Computed values

r2SCAN+U gives Co3Mn7O16 (Pm, monoclinic) a mean atomic volume of 10.3 Å3/atom.

r2SCAN+rVV10 predicts that Cs2C12(C2O4) (P-1, triclinic) has a mean atomic volume of 15.0 Å3/atom.

r²SCAN gives SrLaSi4 (I-4m2, tetragonal) a mean atomic volume of 22.4 Å3/atom.

GGA-PBE predicts that Sn2Sb4Te2Se3 (R-3m, rhombohedral) has a mean atomic volume of 30.5 Å3/atom.